Formula & Symmetry & Theory & Remark & ΔE_mix vs. P4/nmm RbLiTe and P4/nmm RbLiSe [meV atom⁻¹] \\
\hline
Rb4Li4TeSe3 & I4mm, no. 107 & WC & doubtful: it includes the strain energy of another functional's geometry & 9.517 \\